We ran r2SCAN on trigonal SnGe4C(11-20) surface (space group P3m1, No. 156) (7.7 Å thick) (remark: doubtful: it includes the strain energy of another functional's geometry) and found that its surface energy per unit area is 0.5 J/m².